Simulation summary

amorphous InGaZnO4 of low density (5.53 g/cm³), In atom (bonded to 4 O at 2.04 to 2.13 Å), defect-free, quenched sample 3 by DFT-r2SCAN (remark: such values missed their lab check, which had only other elements; a learned potential made the glass) → ¹¹⁵In C_Q -200 MHz, electric field gradient asymmetry parameter 0.67
amorphous Si3N4 with 4.3 NH2 and 4.3 NH per nm², reaction N-H* + BuCHCH2 → N-(BuCHCH2·H)* (BuCHCH2 = 1-hexene), 1.16 nm² cell by rev-vdW-DF2//r²SCAN+rVV10 (remark: not checked against measurements; its edge-sharing tetrahedra may be unusually reactive; one patch of a glass that a learned potential made; the slab has a lower form) → E(adsorbed products) − E(separated reactants) -0.96 eV
H/Si(001)-(2×1), H-covered everywhere but the reaction site, reaction GeH3* → GeH* + H2(g) (elimination from an adsorbed fragment; the group's H leaves with one of its own H atoms) at the two atoms of one dimer (Ge-GeH3 and Ge-H), surface supercell of 2.36 nm² by rev-vdW-DF2//r²SCAN+rVV10 (remark: not checked against measurements) → reaction energy to the separated products 1.10 eV, pre-desorption reaction energy (to adsorbed products) 1.14 eV, desorption energy E_des (gaseous product) -0.04 eV
alpha-AlF3, La-for-Al substitution by r²SCAN with HSE06 band edges (remark: a further charge may be stable) → most positive thermodynamically stable charge state 1 e, lower limit of the stable charge states 0.00 e
H2S adsorbed on amorphous SiO2 with 4.1 OH per nm², coverage 0.69 per nm², intact by r²SCAN+rVV10 (remark: this method missed its lab check; one small patch, and a learned potential made the glass; the surface is metastable, as it has a lower form) → ΔE_ads (negative means binding) -0.50 eV
clean molybdenum (110) surface, reaction [C4H9O3P]H* + Ru(EtCp)2 → [C4H9O3P]Ru(EtCp)* + EtCpH (Ru(EtCp)2 = bis(ethylcyclopentadienyl)ruthenium) at a full inhibitor layer of butylphosphonic acid (bound by BuPO3H2 → PC4H10O3* + ½ H2; 5.9 per nm²), less one molecule per cell,, supercell area 1.54 nm², p_gas = 10 Pa by transition-state theory on r²SCAN+rVV10 (remark: not checked against measurements; from a constrained structure, not a true saddle; the final products' energy is unknown; the reference layer relaxed to a lower form; with estimated vibrations) → log10(r_net / s⁻¹) per site at 150 °C, competing reactions neglected -73.5, log10(r_net / s⁻¹) per site at 250 °C, competing reactions neglected -59.7, log10(r_net / s⁻¹) per site at 350 °C, competing reactions neglected -50.4
bixbyite Y2O3, Cu-for-Y substitution, ground-state configuration in each charge state by DD-r²SCAN (remark: not checked against measurements) → defect relaxation volume in charge state -1 at EF = E_VBM -3.5 Å^3, V_rel (q = -1, EF = CBM) -8.2 Å^3
clean tungsten (110) surface, tetrakis(tert-butoxo)hafnium adsorbed on a full inhibitor layer of acetic acid (bound by AcOH → C2H3O2* + ½ H2; 7.4 per nm²), less one molecule per cell,, supercell area of 1.48 nm² by r²SCAN+rVV10 → minimum distance between hydrogen atoms of the molecule and hydrogen atoms of the inhibitors 2.12 angstrom, z(Hf, precursor) − z(top heavy atom, undisturbed layer) 4.4 angstrom, Q_Bader(adsorbate) 0.01 e
a Ga dangling bond (backed by two As and one O) near the interface of Al2O3 on Ga-terminated GaAs(001), 0.8 Å into the GaAs from interface 1, the upper cation-terminated (001) face of GaAs against Al2O3, total charge 0, reaction: Ga-H + HF → Ga-F + H2 by DFT-HSE06 (remark: one path at one site in one model; not checked against measurements) → energy of the separated products relative to the separated reactants -1.21 eV
Cr(CO)6 adsorbed on hydroxylated monoclinic HfO2(-111), with 2.3 terminal OH and 2.3 bridging OH per nm², coverage 0.76 per nm², intact by r²SCAN+rVV10 (remark: a bond of the surface opens) → slab deformation energy 4.81 eV, adsorbate distortion energy 2.97 eV, interaction energy of the deformed adsorbate and surface -9.01 eV, adsorption energy contribution from nonlocal vdW correlation -0.68 eV
reaction Si2H6* → 2 SiH3* on Si-terminated C54-TiSi2(111) precovered with 10.3 Cl per nm², A = 1.36 nm² by r²SCAN+rVV10//rev-vdW-DF2 (remark: not checked against measurements; the surface itself rearranges; the layer rearranges into a lower form than its reference; an adsorbed state may be short-lived; it may split as it lands; the layer has a lower arrangement that the search missed; may include a further rebuilding of the surface) → ΔE_rxn (species adsorbed separately) 0.72 eV
shorted FeCAP made of (111)-oriented Pca21 ZrO2 and Ru(0001) electrodes, 6 cation layers, hexagonal close-packed Ru strained into lattice match with the film, sharp-interface monodomain model, P relative to Fm-3m fluorite by PBEsol on r²SCAN+rVV10 geometries (remark: the same calculation in HSE06 missed its lab check) → EC − EF at the interface that the polarisation points away from 1.38 eV, electron barrier Φe at the interface with positive bound polarization charge 1.58 eV, p-type SBH (polarization away from the interface) 2.43 eV, hole injection barrier at the electrode to which the polarization points 2.23 eV
titanium substituted for silicon at the Σ11 (113)[1-10] symmetrical tilt grain boundary in fluorite-structured CoSi2, area per solute atom of 0.94 nm² by RPBE (remark: not checked against measurements; the fracture surfaces are metastable) → effect of solute on work of separation, per solute atom, Rice-Wang (positive = cohesion-enhancing, negative = embrittling), ground-state solute site on either fracture surface -0.26 eV
bare Co(0001) substrate, ordered monolayer of the phosphonic acid C11H25O3P (R-PO(OH)2 → RPO3H* + ½ H2, R = undecyl), 4.76 molecules/nm², 1 per cell by rev-vdW-DF2 (remark: not checked against measurements; uncertain by about 0.2 μB) → coating-induced spin moment change of the ferromagnetic slab 0.0 μB per molecule
WSi2 [I4/mmm], carbon atoms inserted at random interstitial positions, c = 5.8/100 per lattice site by r²SCAN on PBEsol geometries (remark: the interstitials may not be on their most stable site) → electronic density of states at the Fermi energy, N(EF) 0.13 states/(eV atom)
monoclinic (P21/c) ZrO2 with Si on 3.12% of the cation sites and uncompensated vacancies on 1.56% of the O sites, stress-free, one quasi-random Zr31SiO63 cell by r²SCAN+rVV10 (remark: not checked against measurements) → mean static dielectric constant at fixed strain 19.2, average high-frequency dielectric constant ε∞ 5.01, smallest principal static relative permittivity, strain-clamped 15.9, median principal value of the static relative permittivity tensor, constant strain 19.8, highest principal static k value at fixed strain 21.8